First-principles data

## aluminum arsenide, defect pair of an aluminum vacancy defect and a tellurium-for-arsenic substitution, in its lowest form at each charge
hybrid DFT (HSE06) results
remark: the spin is unsure; it may have changed its form; not checked against measurements
transition level above the valence band top at -2% biaxial strain in the (001) plane in the most favourable orientation (0/-1): 0.668 eV